{"formula": "Sc₄O₃S₃", "sg": "R32, rhombohedral", "xc": "PBE", "lattice parameter along the a axis [angstrom]": 5.849, "unit-cell edge length c [angstrom]": 16.31, "ρ_calc [g/cm^3]": 3.341, "average distance from each atom to its closest neighbor [angstrom]": 2.266, "S–neighbour distance averaged over the 4 closest atoms [angstrom]": 2.550}